DFT results

r2SCAN + SOC run on wurtz-stannite AgCd2GaS4, mobile holes (h⁺) finished: thermoelectric power (TEP) at 600 K with doping of 1e+18 per cubic centimetre = 667 uV/K, thermoelectric power (TEP) at 600 K with doping of 1e+19 per cubic centimetre = 470 uV/K, thermoelectric power (TEP) at 600 K with doping of 1e+20 per cubic centimetre = 279 uV/K, thermoelectric power (TEP) at 600 K with doping of 1e+21 per cubic centimetre = 122 uV/K
HSE06 + SOC run on Ag3(PF6)F2 (C222), mobile holes (h⁺) (remark: The holes are so heavy that they may hop rather than move in bands, which the calculation assumes) finished: thermoelectric power (TEP) at 600 K with doping of 1e+18 per cubic centimetre = 820 uV/K, thermoelectric power (TEP) at 600 K with doping of 1e+19 per cubic centimetre = 621 uV/K, thermoelectric power (TEP) at 600 K with doping of 1e+20 per cubic centimetre = 423 uV/K, thermoelectric power (TEP) at 600 K with doping of 1e+21 per cubic centimetre = 222 uV/K